DFT results

formula, symmetry, case, functional, remark, result
gas-phase reaction SiH3Me + HF → SiH2MeF + H2, -, -, CCSD(T)//PBE0-D3(BJ), -, reaction enthalpy at 298 K -123.8 kJ/mol
diamond cubic Si, "Fd-3m, no. 227", "Zr interstitial defect, charge +1, spin 3/2, about Td symmetry, nucleus: Zr with 10 Si at 2.52 to 2.81 Å, part of the defect and with the most spin", HSE06, "hardly checked against measurements for such a metal; the orbital term is left out, and may be large; the isotropic part lacks core polarization", ⁹¹Zr dipolar hyperfine term T (A∥ = a_iso + 2T) 0.00 MHz
reaction Al(N(CH3)2)2(Cp)* → Al(N(CH3)2)2* + (Cp)* on Al-terminated Al3Ta(110), -, -, harmonic transition-state theory on r2SCAN+rVV10//rev-vdW-DF2, "the same calculation in rev-vdW-DF2 missed its lab check on barriers; the barrier may be too low, as DFT didn't follow the whole path", "log₁₀ of the forward rate constant kf (s⁻¹) at 200 °C 0.4; log₁₀ of the forward rate constant kf (s⁻¹) at 300 °C 2.6; log₁₀ of the forward rate constant kf (s⁻¹) at 400 °C 4.2; log₁₀(k_−1/s⁻¹), reverse step, per site with θ = 1 for each reacting adsorbate, T = 300 °C 2.3; log10 of the reactive sticking coefficient at 300 °C 0.0"
the gas-phase dissociative ionization e⁻ + Mo(CNMe) → Mo⁺ + CNMe + 2 e⁻, -, CNMe: methyl isocyanide, r2SCAN-D4//ωB97X-D3(BJ), not checked against measurements; a ground state's spin is unsure, 0 K thermochemical threshold energy 8.37 eV
InGaZnO4 in the amorphous state, -, "Zn atom (bonded to 4 O; 3.93 Å from the defect) at an O vacancy holding two H (charge 0; as two H on metals; the missing O was bonded to 1 In and 2 Ga; nearest metals Ga at 2.0 Å, Ga at 2.0 Å, In at 2.4 Å, Zn at 2.9 Å and Zn at 3.0 Å)", r2SCAN, such values missed their lab check; a learned potential made the glass, C_Q(⁶⁷Zn) 27.8 MHz; EFG asymmetry parameter η 0.67
NiAl, "Pm-3m, no. 221", "free-standing 0.47 nm diameter [110] nanowire, wire stoichiometry Al3Ni3, 6 atoms in the 1D unit cell, temperature 300 K, axial current flow", RPBE on rescaled r2SCAN geometries, "not checked against measurements; functionals differ widely on its moments; its moments gain little, and may vanish with more k-points", ballistic quantum conductance at ΔEF = -0.2 eV 2.88 G₀; ballistic quantum conductance at ΔEF = -0.1 eV 2.33 G₀; ballistic quantum conductance at ΔEF = +0.1 eV 4.07 G₀; ballistic quantum conductance at ΔEF = +0.2 eV 4.13 G₀
Ru(0001) with 6.0×10¹⁴ cm⁻² Cl adsorbed on the terrace, -, "etch step *RuO3 + *Cl → RuO3Cl(g) (the Ru is an adatom, and takes Cl from the terrace), 1.01 nm² supercell", r2SCAN+rVV10, not checked against measurements; a higher saddle may lie on the way; the saddle may be that of another motion, kinetic barrier 0.99 eV
pristine Mo(110), -, "N atom (bonded to 2 C and Hf) of intact adsorbed Hf(NMe2)4, surface concentration Γ = 0.89 nm⁻²", r2SCAN on r2SCAN+rVV10 geometries, "the hole is probably overscreened in this small cell; a charge-transfer final state, so the main line may lie higher", "q_Bader(N) with the core hole (hole charge included) -1.19 e; number of electrons gained by the adsorbate on core-hole formation from Bader analysis, which overestimates the charge transfer 0.73"